Compound & Space group & Case & Method & Remark & Result \\
\hline
wurtzite GaN & P63mc & Fe_i, charge state +1, 3 unpaired electrons, free-carrier scattering neglected, defect concentration 1 × 10²⁰ cm⁻³, directionally averaged & HSE06 (partly with r²SCAN force constants) + T-matrix and Boltzmann transport & the same calculation in r2SCAN missed its lab check on dopants that give free carriers; the defect's scattering is probably a little low; leaves out scattering by the defect's spin or reorientation & loss of lattice thermal conductivity (LTC) at 300 K 52 %; added lattice thermal resistivity Δ(1/κ_L) at 300 K 4.6 m K/kW \\
monoclinic HfO2 & P21/c & Te_O, charge +1, spin 1/2, on the O site with 3 Hf at a mean 2.08 Å, about C1 symmetry, nucleus: Hf with 6 O at 2.02 to 2.29 Å and 1 Te at 2.68 Å, 2.68 Å from the atom with the most spin & r²SCAN on HSE06 geometries & this charge is never the stable one & Voronoi spin population of the atom 0.105 electrons \\
GeSe2 with an amorphous structure & - & one Cl2 molecule, lowest-energy site in one cell, centered 2.97 Å from the nearest atom of the pristine glass, shortest contact Cl–Se 2.90 Å & rev-vdW-DF2 on r²SCAN+rVV10 geometries & not checked against measurements; a learned potential made the glass; for the intact gas, which may also react with the glass & gas insertion energy E_ins (w.r.t. the free gas, negative for binding) -0.41 eV \\
TiSi2O6 with an amorphous structure & - & one HCl molecule & transition-state theory on r²SCAN on r²SCAN+rVV10 geometries & not checked against measurements; a learned potential made the glass; may hold only below about 10^5 Pa; for the intact gas, which may also react with the glass; uncertain by an order of magnitude or more; a real film may be far more permeable; in some cells counted from a lower form of the glass & median log10 gas permeability over 5 cells (mol·m⁻¹·s⁻¹·Pa⁻¹, dilute limit, 25 °C) -45.2 \\
W in place of one Ti atom 3.1 Å below the Si/Ti-terminated TiSi(210) surface & - & axes b < c < a & rev-vdW-DF2 & this method missed its lab check on pure metals & ΔE_sub (W from W(s), Ti to Ti(s)) 1.26 eV; energy of segregation from the corresponding site 5.1 Å deep to this site (negative if favorable) -0.13 eV \\
gaseous SnH3(OiPr) & - & name: trihydrido(isopropoxo)tin & binary-encounter-Bethe (BEB) theory on Hartree-Fock orbitals with an ωB97M-V threshold & this method missed its lab check & maximum total electron-impact ionization cross section 14.3 Å² \\
clean m-ZrO2(-111) & - & ligand transfer O* + PCl3 → O-PCl2* + Cl*, which hands Cl to a top Zr atom (originally bonded to 6 O), 1.33 nm² slab cell & HSE06-D3(BJ)//r²SCAN+rVV10 & not checked against measurements; a higher saddle may lie on the way; a lower path may exist; other bonds change too; the saddle may be that of another motion & reaction barrier with respect to the adsorbed reactant 1.39 eV; energy of the transition state relative to the isolated reactants 0.15 eV; E_TS − E_intermediate for the reverse step 3.38 eV; overall activation energy, taken as the largest climb from any state to a later one 1.39 eV \\
WF6* on Si-terminated tetragonal WSi2(112) with H* preadsorbed at 7.2 nm⁻² & - & slab cell with a surface area of 1.24 nm² & rev-vdW-DF2 & this method missed its lab check on clean surfaces; the layer rearranges into a higher form than its reference, and a lower one may exist & ΔE_ads (negative for stable adsorption) -0.68 eV; change in adsorption energy relative to the clean surface (positive = weaker binding) 0.29 eV \\
the reaction CH3OH* → CH3O* + H* on Rh(111) precovered with 1.3 hfac per nm² & - & 1.57 nm² cell, hfac: hexafluoroacetylacetonate & r²SCAN+rVV10//rev-vdW-DF2 & not checked against measurements; the slab's lower magnetic state isn't used & reaction energy relative to isolated adsorbed species, without coadsorbate interactions 0.09 eV \\
perovskite BaTiO3 with 2 Y for Ba and 2 Al for Ti in 8 formula units & - & one quasi-random cell, stress-free, space group Cm, pseudocubic axes a ≤ b ≤ c, single domain at 0 K and fixed strain & DFT-PBEsol & the same calculation in r2SCAN+rVV10 missed its lab check; the cell is polar, so this may be a frozen ferroelectric's response; its symmetry isn't settled & average static dielectric constant 68.4; static dielectric constant ε_0 in the a direction 85.8; ε_b(0) 85.8; static dielectric tensor component ε_cc 33.6 \\
RuCl4* + H* → RuCl3* + HCl* step on the (110) surface of RuAl with mixed Al/Ru termination & - & - & optB88-vdW//rev-vdW-DF2 & this method puts whole depositions too far uphill & reaction energy relative to isolated adsorbed species, without coadsorbate interactions 1.99 eV \\
(2×1)-reconstructed Si(100) surface with each dimer atom capped by one Br & - & O atom (in Cl2MoO2; bonded to Mo) of reacted MoO2Cl2 (turned into BrCl2MoO2 (with Br from the slab, on Si)), 0.85 nm⁻² coverage & r²SCAN ΔSCF on r²SCAN+rVV10 geometries & not checked against measurements; other products may be lower; less sure, as electrons probably drifted into a level that the hole pulls down & E_B(O 1s) − E_B(O 1s, O bonded to Mo in MoO2Cl2 gas) -1.88 eV; final-state relaxation contribution to the O 1s chemical shift from oxygen bonded to molybdenum in the free MoO2Cl2 molecule -2.52 eV \\
clean rutile SnO2 (110) surface & - & ordered monolayer of C6H6O (R-OH → RO* + H*, R = phenyl, H* on a surface anion), Γ = 4.66 molecules nm⁻², 2/cell & BEEF-vdW on rev-vdW-DF2 geometries & not checked against measurements; sensitive to the slab's thickness & SAM formation energy per molecule vs the unfunctionalized surface and gas-phase precursor (negative if exothermic) -1.19 eV \\
wurtzite ZnO & - & (Al_Zn + Ag_Zn) complex, charge +1, C1 symmetry, local vibrational mode: the highest of 8, mainly a stretch of O-Al & PBEsol at r²SCAN's lattice & its lab check passed, but had no case like this & ν_harm 723 1/cm \\
α-SiO2 (cristobalite) (101) functionalized with 4.9 NH2 groups per nm² & - & etch step (*O)3Si(NH2) + HF(g) + H2O(g) → (*O)2SiF(NH2) + *OH + H2O(g) (HF breaking the Si-O back bond, with H2O as the proton's relay), A_cell = 1.63 nm² & RPBE//r²SCAN+rVV10 & not checked against measurements; the surface is metastable, as it has a lower form & total binding energy of the two coadsorbed reactants relative to the free molecules and surface (negative if bound) -0.73 eV; E_rxn (non-interacting products minus non-interacting reactants) 1.10 eV; ΔE_r for the most favorable site identified (isolated reactants → isolated products) -0.13 eV; energy of the adsorbed products relative to the separated reactants 0.83 eV \\
clean TiN(100) & - & one impact of a neutral 25 eV Kr atom, normal incidence, aimed 0.1 Å from the highest Ti atom, along a line passing 0.10 Å from Ti 0.2 Å below the top and 0.10 Å from N 2.2 Å below the top, slab at 0 K, depths measured down from the host's highest atom, negative above it & r²SCAN molecular dynamics & one trajectory, not a mean & substrate kinetic energy E_k at 77.2 fs 7.18 eV; substrate kinetic energy E_k at 110.7 fs 9.41 eV; substrate kinetic energy E_k at 131.1 fs 7.33 eV; substrate kinetic energy E_k at 148 fs 8.87 eV; substrate kinetic energy E_k at 185.3 fs 6.15 eV; substrate kinetic energy E_k at 202.2 fs 6.02 eV \\